CSe (Pnma), at 0.5 GPa
functional: GW (G₀W₀@HSE06)
remark: doubtful: the result may owe much to the strain of another method's geometry
median energy of the optical transitions: 8.145 eV

Sc2CdGeO5 (P3m1)
functional: r2SCAN+rVV10
median energy of the optical transitions: 6.370 eV